{"formula": "theta-Al2O3", "sg": "C2/m", "xc": "PBEsol", "average nearest-neighbor distance around Al (CN = 4) [Å]": 1.832}
{"formula": "GaAl2P2As", "sg": "Cm", "xc": "r2SCAN", "average nearest-neighbor distance around Al (CN = 4) [Å]": 2.400}
{"formula": "GaScAl2B2N6", "sg": "Cm", "xc": "PBE", "average nearest-neighbor distance around Al (CN = 4) [Å]": 1.873, "average nearest-neighbor distance around Sc (CN = 4) [Å]": 2.125}
{"formula": "ScGaAl2N4", "sg": "Pm", "xc": "r2SCAN", "average nearest-neighbor distance around Al (CN = 4) [Å]": 1.926}
{"formula": "Al3P2As", "sg": "Cm", "xc": "PBEsol", "average nearest-neighbor distance around Al (CN = 4) [Å]": 2.401}
{"formula": "ScAlGa6O12", "sg": "P1", "xc": "PBE", "average nearest-neighbor distance around Al (CN = 4) [Å]": 1.788}
{"formula": "ordered Al0.5Ga0.5P", "sg": "Cm", "xc": "PBEsol", "average nearest-neighbor distance around Al (CN = 4) [Å]": 2.363}
{"formula": "Al3GaP2As2", "sg": "Pm", "xc": "PBEsol", "average nearest-neighbor distance around Al (CN = 4) [Å]": 2.407, "average nearest-neighbor distance around Ga (CN = 4) [Å]": 2.422}